Crystal	System	Functional	Remark	Vacancy-mechanism activation energy referenced to W self-diffusion, ΔEm − Eb with Eb positive for attraction [eV]
Pt substituted at the W position in non-crystalline WN	average over sites	PBEsol on r2SCAN geometries	not checked against measurements; a learned potential made the glass; some hops end in hardly any well; some hops differ from the host atom's; some hops don't start from their lowest state; sites were chosen for an easy hop of the host's atom	-0.39
Ru on W's site in amorphous W36Si14N50	mean over sites	PBEsol on r2SCAN geometries	not checked against measurements; a learned potential made the glass; some hops don't start from their lowest state; only 2 sites gave a value; sites were chosen for an easy hop of the host's atom	-0.05
Ag substituted at the W position in non-crystalline W36Si14N50	average over sites	DFT-r2SCAN	not checked against measurements; a learned potential made the glass; some hops end in hardly any well; some hops differ from the host atom's; only 1 site gave a value; sites were chosen for an easy hop of the host's atom	-1.13